compound, space group, theory, shear modulus μ [GPa], tensile modulus [GPa]
orthorhombic U2Ni9Al, "Immm, no. 71", GGA-PBEsol, 82, 216
trigonal Cu3Ti4Te8, "P-3m1, no. 164", r²SCAN, 29, 75
InTeCl, P213, r²SCAN+rVV10, 3, 8
CdGe3O7, P-1, r²SCAN, 54, 138
tetragonal KSr2Mg2S2F5, "I4/mmm, no. 139", r²SCAN+rVV10, 44, 109
tetragonal YZr2N3, "I4/mmm, no. 139", r²SCAN, 159, 386
hexagonal NaAl3, "P63/mmc, no. 194", r²SCAN, 24, 63
eringaite (Ca3Sc2Si3O12), -, r²SCAN, 81, 205
cubic Bi4TiS8, "F-43m, no. 216", r²SCAN, 10, 28
orthorhombic SmAcO2I2, "Pmma, no. 51", r²SCAN, 17, 40
Sr5Ni8Co10O36, P-1, r²SCAN+U, 57, 145
orthorhombic Zn2SnSiN4, "Pmn21, no. 31", r²SCAN+rVV10, 92, 236
Li5Zr6PtCu24, P-4m2, GGA-PBEsol, 59, 154
orthorhombic Ti3Sn9O16, "C222, no. 21", r²SCAN+U, 19, 51
MgTe, P3m1, r²SCAN+rVV10, 11, 30
Mg7Be15In2Te24, P1, r²SCAN, 24, 61
tetragonal BiOCl, P4/nmm, r²SCAN, 29, 72
hexagonal Rb2CoSi3O9, "P63/m, no. 176", r²SCAN, 59, 147
monoclinic CuPd7S8, "Pm, no. 6", r²SCAN, 33, 91
orthorhombic YPb2Sn, "Cmcm, no. 63", r²SCAN, 26, 66
orthorhombic Sr6Mn2Fe2O13, "Cmmm, no. 65", r²SCAN+U, 79, 199
MoPt2-type VPt2, -, r²SCAN, 119, 306
rhombohedral Sr6O5Cl2, "R-3m, no. 166", r²SCAN+rVV10, 28, 70
orthorhombic Sr3LaCu2O8, "Amm2, no. 38", r²SCAN, 71, 181
monoclinic RuOsSi2, "P21, no. 4", r²SCAN, 104, 270
NaTi6B10Sb2, P-3m1, r²SCAN+rVV10, 107, 261
tetragonal Pd3Hg, "I4/mmm, no. 139", r²SCAN, 40, 112
tetragonal GeTe2, "I-42d, no. 122", r²SCAN+rVV10, 10, 24
trigonal HfGe3O8, "P-3m1, no. 164", GGA-PBEsol, 121, 300
tetragonal ScHf4N4, "I4/m, no. 87", r²SCAN, 140, 347
tetragonal Ba2MnWO8, "I-4, no. 82", r²SCAN, 23, 61
cubic Cd3Sn, "Pm-3m, no. 221", r²SCAN, 4, 11